Compound  Symmetry  Method  c-axis resistivity scaling figure of merit (ρ0λ) [10⁻¹⁶ Ω m²]
SrCaAu2Al2  P-3m1, trigonal  r2SCAN  28.94
YCu3Al2  P6/mmm, hexagonal  r2SCAN  10.73